Computed values

Calculations on an In atom (neighbours O at 2.15, 2.15, 2.17, 2.20, 2.20 and 2.31 Å; nearest metal In at 3.13 Å; 5.35 Å from the defect) at an O vacancy (charge +1; the missing O was bonded to 1 In and 2 Zn; nearest metals Zn at 1.9 Å, Zn at 1.9 Å, In at 2.3 Å, Zn at 2.8 Å and Zn at 3.1 Å) in a-InGaZnO (In:Ga:Zn = 5:1:6) with LAK on r²SCAN geometries (remark: not checked against measurements; a learned potential made the glass; it may ionize in a larger cell; the isotropic part lacks core polarization; this form is never the stable one in HSE06) yield a Fermi contact term for ¹¹⁵In of 91.0 MHz, a ¹¹⁵In A-tensor principal value (smallest by absolute value) of 89.0 MHz, a ¹¹⁵In hyperfine interaction along the principal axis of second-strongest coupling of 89.0 MHz and a ¹¹⁵In A-tensor principal value (largest by absolute value) of 96.0 MHz.
Calculations on an In atom (neighbours O at 2.06, 2.11, 2.13, 2.20, 2.26 and 2.39 Å; nearest metal In at 3.07 Å; 5.12 Å from the defect) at an O vacancy (charge +1; the missing O was bonded to 1 In, 1 Ga and 2 Zn; nearest metals Ga at 1.8 Å, Zn at 2.1 Å, Zn at 2.5 Å, In at 2.6 Å and Ga at 3.5 Å) in a-InGaZnO4 model prepared by cooling at 3 K/ps with LAK on r²SCAN geometries (remark: not checked against measurements; a learned potential made the glass; it may ionize in a larger cell; the isotropic part lacks core polarization; this form is never the stable one in HSE06) yield a Fermi contact term for ¹¹⁵In of 82.0 MHz, a ¹¹⁵In A-tensor principal value (smallest by absolute value) of 80.0 MHz, a ¹¹⁵In hyperfine interaction along the principal axis of second-strongest coupling of 80.0 MHz and a ¹¹⁵In A-tensor principal value (largest by absolute value) of 87.0 MHz.
With LAK on r²SCAN geometries, we obtain for an In atom (neighbours O at 2.07, 2.16, 2.18, 2.23 and 2.27 Å; nearest metal In at 3.19 Å; 2.17 Å from the defect) at an O vacancy (charge +1; the missing O was bonded to 4 In; nearest metals In at 2.2 Å, In at 2.2 Å, In at 2.3 Å, In at 2.7 Å and In at 3.8 Å) in a-InGaZnO (In:Ga:Zn = 4:1:1) (remark: not checked against measurements; a learned potential made the glass; it may ionize in a larger cell; the isotropic part lacks core polarization; this form is never the stable one in HSE06) a Fermi contact term for ¹¹⁵In of 683 MHz, a ¹¹⁵In A-tensor principal value (smallest by absolute value) of 662 MHz, a ¹¹⁵In hyperfine interaction along the principal axis of second-strongest coupling of 663 MHz and a ¹¹⁵In A-tensor principal value (largest by absolute value) of 724 MHz.
With r²SCAN, we obtain for an In atom (neighbours O at 2.06, 2.07, 2.13 and 2.13 Å; nearest metal Zn at 3.14 Å; 1.91 Å from the defect) at an O vacancy (charge +1; the missing O was bonded to 1 In, 1 Ga and 1 Zn; nearest metals Zn at 1.8 Å, In at 1.9 Å, Ga at 2.4 Å, Zn at 3.0 Å and In at 3.3 Å) in a-InGaZnO (In:Ga:Zn = 2:1:2) (remark: not checked against measurements; a learned potential made the glass; this method's Ga and In couplings were 30 to 70% too small in two measured radicals; the isotropic part lacks core polarization; this form is never the stable one in HSE06) a Fermi contact term for ¹¹⁵In of 916 MHz, a ¹¹⁵In A-tensor principal value (smallest by absolute value) of 876 MHz, a ¹¹⁵In hyperfine interaction along the principal axis of second-strongest coupling of 883 MHz and a ¹¹⁵In A-tensor principal value (largest by absolute value) of 990 MHz.
Calculations on an In atom (neighbours O at 2.05, 2.09, 2.10, 2.13 and 2.54 Å; nearest metal Ga at 3.08 Å; 5.06 Å from the defect) at an O vacancy (charge +1; the missing O was bonded to 3 Ga; nearest metals Ga at 2.0 Å, Ga at 2.1 Å, Ga at 2.4 Å, Ga at 2.8 Å and Ga at 3.3 Å) in a-In-Ga-O (cation ratio In:Ga = 1:2) with HSE06 on r²SCAN geometries (remark: not checked against measurements; a learned potential made the glass; this method's Ga and In couplings were 30 to 70% too small in two measured radicals; the isotropic part lacks core polarization; this form is never the stable one in HSE06) yield a Fermi contact term for ¹¹⁵In of 230 MHz, a ¹¹⁵In A-tensor principal value (smallest by absolute value) of 224 MHz, a ¹¹⁵In hyperfine interaction along the principal axis of second-strongest coupling of 224 MHz and a ¹¹⁵In A-tensor principal value (largest by absolute value) of 240 MHz.
Calculations on an In atom (neighbours O at 2.07, 2.14, 2.18 and 2.25 Å; H at 1.83 Å; nearest metal Zn at 2.98 Å; 1.83 Å from the defect) at an O vacancy holding two H (charge +1; as two H on metals; the missing O was bonded to 2 In and 1 Zn; nearest metals Zn at 1.8 Å, In at 2.1 Å, In at 2.2 Å, In at 3.2 Å and In at 3.4 Å) in a-In-Zn-O (cation ratio In:Zn = 1:1) with r²SCAN (remark: a learned potential made the glass; the structure isn't a minimum in HSE06; this method's Ga and In couplings were 30 to 70% too small in two measured radicals; the isotropic part lacks core polarization; this form is never the stable one in HSE06) yield a Fermi contact term for ¹¹⁵In of 35.7 MHz, a ¹¹⁵In A-tensor principal value (smallest by absolute value) of 29.5 MHz, a ¹¹⁵In hyperfine interaction along the principal axis of second-strongest coupling of 30.8 MHz and a ¹¹⁵In A-tensor principal value (largest by absolute value) of 46.9 MHz.
With LAK on r²SCAN geometries, we obtain for an In atom (neighbours O at 2.04, 2.12, 2.16 and 2.49 Å; nearest metal Ga at 3.09 Å; 1.72 Å from the defect) with the most spin in its sphere at an O vacancy (charge +1; the missing O was bonded to 2 In and 1 Ga; nearest metals In at 1.7 Å, Ga at 1.8 Å, In at 2.5 Å, Ga at 2.9 Å and Zn at 3.0 Å) in a-InGaZnO (In:Ga:Zn = 2:3:1) (remark: not checked against measurements; a learned potential made the glass; the isotropic part lacks core polarization; this form is never the stable one in HSE06) a Fermi contact term for ¹¹⁵In of 2060 MHz, a ¹¹⁵In A-tensor principal value (smallest by absolute value) of 1992 MHz, a ¹¹⁵In hyperfine interaction along the principal axis of second-strongest coupling of 1995 MHz and a ¹¹⁵In A-tensor principal value (largest by absolute value) of 2193 MHz.
With r²SCAN, we obtain for an In atom (neighbours O at 2.07, 2.13, 2.21 and 2.22 Å; nearest metal Zn at 3.24 Å; 2.04 Å from the defect) with the most spin in its sphere at an O vacancy (charge +1; the missing O was bonded to 4 In; nearest metals In at 2.0 Å, In at 2.3 Å, In at 2.4 Å, In at 2.8 Å and Zn at 3.7 Å) in amorphous In-Zn oxide (In:Zn = 2:1) (remark: not checked against measurements; a learned potential made the glass; the structure isn't a minimum in HSE06; it may ionize in a larger cell; this method's Ga and In couplings were 30 to 70% too small in two measured radicals; the isotropic part lacks core polarization; this form is never the stable one in HSE06) a Fermi contact term for ¹¹⁵In of 3884 MHz, a ¹¹⁵In A-tensor principal value (smallest by absolute value) of 3791 MHz, a ¹¹⁵In hyperfine interaction along the principal axis of second-strongest coupling of 3793 MHz and a ¹¹⁵In A-tensor principal value (largest by absolute value) of 4069 MHz.